Pb3Sn2S5 [C2/m], neutral S interstitial, 30-atom cell, from the pure elements; AM05 (remark: doubtful: it includes the strain energy of another functional's geometry); formation energy E$_f$: 1.57 eV